the gas-phase addition OsO4 + H2S → OsO3(OH)(SH)
functional: transition-state theory with Eckart tunneling on ωB97M-V//ωB97X-D3(BJ)
remark: not checked against measurements; may be far slower at low pressure
log10(k∞/cm³ molecule⁻¹ s⁻¹) at 100 °C: -29.8
log10(k∞/cm³ molecule⁻¹ s⁻¹) at 200 °C: -26.4
log10(k∞/cm³ molecule⁻¹ s⁻¹) at 300 °C: -24.0
log10(k∞/cm³ molecule⁻¹ s⁻¹) at 400 °C: -22.3

vapor-phase protonolysis (η⁵-C5H5)Ta(CO)4 + HBr → TaBr(CO)4 + CpH
functional: transition-state theory with Eckart tunneling on r2SCAN-D4//ωB97X-D3(BJ)
remark: the same calculation in ωB97M-V missed its lab check on rates
log10(k∞/cm³ molecule⁻¹ s⁻¹) at 100 °C: -31.7
log10(k∞/cm³ molecule⁻¹ s⁻¹) at 200 °C: -27.9
log10(k∞/cm³ molecule⁻¹ s⁻¹) at 300 °C: -25.4
log10(k∞/cm³ molecule⁻¹ s⁻¹) at 400 °C: -23.7

the gas-phase ligand exchange IrCl(CO)3 + Al(C2H5)3 → Ir(C2H5)(CO)3 + Al(C2H5)2Cl
functional: transition-state theory with Eckart tunneling on r2SCAN-D4//ωB97X-D3(BJ)
remark: not checked against measurements; overstated, as the saddle lies below the reactants
log10(k∞/cm³ molecule⁻¹ s⁻¹) at 100 °C: -10.8
log10(k∞/cm³ molecule⁻¹ s⁻¹) at 200 °C: -12.1
log10(k∞/cm³ molecule⁻¹ s⁻¹) at 300 °C: -12.8
log10(k∞/cm³ molecule⁻¹ s⁻¹) at 400 °C: -13.4

the gas-phase reaction Ru(cyclo[CHCHCHCHN])(EtCp) + SiF(OSiH3)3 → Ru(cyclo[CHCHCHCHN])F + Si(OSiH3)3(cyclo[C(CH2CH3)CHCHCHCH]), second reactant: a molecular model of a fluoride; surface modeled: silica
functional: transition-state theory with Eckart tunneling on ωB97M-V//ωB97X-D3(BJ)
remark: not checked against measurements; in ωB97M-V at 300 °C it's limited by the products' separation, so only an upper bound
log10(k∞/cm³ molecule⁻¹ s⁻¹) at 100 °C: -63.6
log10(k∞/cm³ molecule⁻¹ s⁻¹) at 200 °C: -52.0
log10(k∞/cm³ molecule⁻¹ s⁻¹) at 300 °C: -44.4
log10(k∞/cm³ molecule⁻¹ s⁻¹) at 400 °C: -39.6

gas-phase abstraction Si(CH3)3(N(CH3)2) + Cl → Si(CH2)(CH3)2(N(CH3)2) + HCl
functional: transition-state theory with Eckart tunneling on r2SCAN-D4//ωB97X-D3(BJ)
remark: overstated, as the saddle lies below the reactants
log10(k∞/cm³ molecule⁻¹ s⁻¹) at 100 °C: -9.4
log10(k∞/cm³ molecule⁻¹ s⁻¹) at 200 °C: -9.3
log10(k∞/cm³ molecule⁻¹ s⁻¹) at 300 °C: -9.3
log10(k∞/cm³ molecule⁻¹ s⁻¹) at 400 °C: -9.3

gas-phase protolysis ScCp2Cl + HI → ScCpClI + CpH
functional: transition-state theory with Eckart tunneling on PW6B95-D3(BJ)//ωB97X-D3(BJ)
remark: the same calculation in ωB97M-V missed its lab check on rates
log10(k∞/cm³ molecule⁻¹ s⁻¹) at 100 °C: -15.0
log10(k∞/cm³ molecule⁻¹ s⁻¹) at 200 °C: -14.8
log10(k∞/cm³ molecule⁻¹ s⁻¹) at 300 °C: -14.7
log10(k∞/cm³ molecule⁻¹ s⁻¹) at 400 °C: -14.5

vapor-phase SiH2Cl2 addition to VOCl3 producing V(SiH2ClO)Cl4
functional: transition-state theory with Eckart tunneling on r2SCAN-D4//ωB97X-D3(BJ)
remark: not checked against measurements; may be far slower at low pressure
log10(k∞/cm³ molecule⁻¹ s⁻¹) at 100 °C: -29.3
log10(k∞/cm³ molecule⁻¹ s⁻¹) at 200 °C: -26.2
log10(k∞/cm³ molecule⁻¹ s⁻¹) at 300 °C: -24.2
log10(k∞/cm³ molecule⁻¹ s⁻¹) at 400 °C: -22.8

reaction of Nb(OH)2Cl3 with H2O to form Nb(OH)3Cl2 and HCl in the gas phase
functional: transition-state theory with Eckart tunneling on CCSD(T)//ωB97X-D3(BJ)
remark: the same calculation in ωB97M-V missed its lab check on rates; its basis overbinds saddles with such heavy atoms, so the barrier is probably too low
log10(k∞/cm³ molecule⁻¹ s⁻¹) at 100 °C: -15.0
log10(k∞/cm³ molecule⁻¹ s⁻¹) at 200 °C: -14.6
log10(k∞/cm³ molecule⁻¹ s⁻¹) at 300 °C: -14.3
log10(k∞/cm³ molecule⁻¹ s⁻¹) at 400 °C: -14.0

reaction of Ta(CH3)3Cl2 with HBr to form Ta(CH3)3BrCl and HCl in the gas phase
functional: transition-state theory with Eckart tunneling on CCSD(T)//ωB97X-D3(BJ)
remark: the same calculation in ωB97M-V missed its lab check on rates; its basis overbinds saddles with such heavy atoms, so the barrier is probably too low
log10(k∞/cm³ molecule⁻¹ s⁻¹) at 100 °C: -21.2
log10(k∞/cm³ molecule⁻¹ s⁻¹) at 200 °C: -19.6
log10(k∞/cm³ molecule⁻¹ s⁻¹) at 300 °C: -18.4
log10(k∞/cm³ molecule⁻¹ s⁻¹) at 400 °C: -17.6

reaction of NbF5 with HBr to form NbBrF4 and HF in the gas phase
functional: transition-state theory with Eckart tunneling on PBE0-D3(BJ)//ωB97X-D3(BJ)
remark: the same calculation in ωB97M-V missed its lab check on rates
log10(k∞/cm³ molecule⁻¹ s⁻¹) at 100 °C: -16.9
log10(k∞/cm³ molecule⁻¹ s⁻¹) at 200 °C: -16.1
log10(k∞/cm³ molecule⁻¹ s⁻¹) at 300 °C: -15.5
log10(k∞/cm³ molecule⁻¹ s⁻¹) at 400 °C: -15.1

gas-phase abstraction Ir(cod)Cp + H → Ir(cyclo[CH2CH2CHCHCH2CHCHCH])Cp + H2, cod: 1,5-cyclooctadiene
functional: transition-state theory with Eckart tunneling on PW6B95-D3(BJ)//ωB97X-D3(BJ)
remark: not checked against measurements
log10(k∞/cm³ molecule⁻¹ s⁻¹) at 100 °C: -11.7
log10(k∞/cm³ molecule⁻¹ s⁻¹) at 200 °C: -11.5
log10(k∞/cm³ molecule⁻¹ s⁻¹) at 300 °C: -11.3
log10(k∞/cm³ molecule⁻¹ s⁻¹) at 400 °C: -11.2

the gas-phase protolysis WH2Br3 + H2 → WH3Br2 + HBr
functional: transition-state theory with Eckart tunneling on PW6B95-D3(BJ)//ωB97X-D3(BJ)
remark: the same calculation in ωB97M-V missed its lab check on rates; strong spin-orbit coupling is left out
log10(k∞/cm³ molecule⁻¹ s⁻¹) at 100 °C: -27.3
log10(k∞/cm³ molecule⁻¹ s⁻¹) at 200 °C: -24.1
log10(k∞/cm³ molecule⁻¹ s⁻¹) at 300 °C: -22.0
log10(k∞/cm³ molecule⁻¹ s⁻¹) at 400 °C: -20.5

gas-phase NH3 activation by Ru(CH2CHCH2)2 through oxidative addition to yield RuH(CH2CHCH2)2(NH2)
functional: transition-state theory with Eckart tunneling on ωB97M-V//ωB97X-D3(BJ)
remark: this method missed its lab check on rates; may be far slower at low pressure
log10(k∞/cm³ molecule⁻¹ s⁻¹) at 100 °C: -17.3
log10(k∞/cm³ molecule⁻¹ s⁻¹) at 200 °C: -16.7
log10(k∞/cm³ molecule⁻¹ s⁻¹) at 300 °C: -16.2
log10(k∞/cm³ molecule⁻¹ s⁻¹) at 400 °C: -15.8

the gas-phase protolysis Sn(NH2)Cl3 + NH3 → Sn(NH2)2Cl2 + HCl
functional: transition-state theory with Eckart tunneling on PBE0-D3(BJ)//ωB97X-D3(BJ)
remark: the same calculation in ωB97M-V missed its lab check on rates
log10(k∞/cm³ molecule⁻¹ s⁻¹) at 100 °C: -19.5
log10(k∞/cm³ molecule⁻¹ s⁻¹) at 200 °C: -18.0
log10(k∞/cm³ molecule⁻¹ s⁻¹) at 300 °C: -17.1
log10(k∞/cm³ molecule⁻¹ s⁻¹) at 400 °C: -16.6

gas-phase SiH4 activation by Rh(CH2CHCH2)(CO)2 through oxidative addition to yield RhH(CH2CHCH2)(SiH3)(CO)2
functional: transition-state theory with Eckart tunneling on PBE0-D3(BJ)//ωB97X-D3(BJ)
remark: the same calculation in ωB97M-V missed its lab check on rates; a lower saddle may exist; part of the path wasn't followed, so the barrier may be higher; may be far slower at low pressure
log10(k∞/cm³ molecule⁻¹ s⁻¹) at 100 °C: -14.4
log10(k∞/cm³ molecule⁻¹ s⁻¹) at 200 °C: -14.2
log10(k∞/cm³ molecule⁻¹ s⁻¹) at 300 °C: -14.0
log10(k∞/cm³ molecule⁻¹ s⁻¹) at 400 °C: -13.9

the gas-phase silylation Sc(N(CH3)2)3 + Si2H6 → Sc(N(CH3)2)2(SiH3) + SiH3N(CH3)2
functional: transition-state theory with Eckart tunneling on r2SCAN-D4//ωB97X-D3(BJ)
remark: not checked against measurements; overstated, as the saddle lies below the reactants
log10(k∞/cm³ molecule⁻¹ s⁻¹) at 100 °C: -14.8
log10(k∞/cm³ molecule⁻¹ s⁻¹) at 200 °C: -14.2
log10(k∞/cm³ molecule⁻¹ s⁻¹) at 300 °C: -14.4
log10(k∞/cm³ molecule⁻¹ s⁻¹) at 400 °C: -14.5